With r²SCANh+SOC, we obtain for HP-bismuth oxide in P31c a calculated band gap of 2.69 eV. Measurements on Bi2O3 (β) find a band gap of 2.75 eV (powder, particles about 150 nm).
With PBEsol, we obtain for Pb5SSe3Te in I4mm a calculated band gap of 0.26 eV.
Calculations on AlSiP in R3m with PBEsol0 yield a calculated band gap of 2.43 eV.
With mBEEF, we obtain for SnSi2 in Imma (at p = 0.5 GPa) a calculated band gap of 0.00 eV.